Computed values

We ran DFT (PBEsol) on CrNbCSi (R3m, #160) (+2% biaxial strain parallel to (0001)) and found that its cell length a is 3.029 Å, its lattice parameter c is 18.81 Å, its density ρ is 6.166 g/cm^3, its mean nearest-neighbour distance is 2.175 Å, its min. Nb–1NN distance is 2.174 Å and its first-shell Nb bond distance (max.) is 2.174 Å.